DFT results

We ran rMS-RPBEl on MoWPt$_{4}$Ni$_{3}$ (space group Cm) (remark: doubtful: it includes the strain energy of another functional's geometry) and found that its mixing energy relative to W$_{2}$Pt$_{4}$Ni$_{3}$ and Mo$_{2}$Pt$_{4}$Ni$_{3}$ in the C2/m structure is -0.306 meV per atom.